Simulation summary

With PET-MAD-S 1.6 (machine-learned potential), we obtain for tetragonal Al₈Ag₈CaSr₃ (space group #107) an enthalpy of formation of -0.3 eV per atom.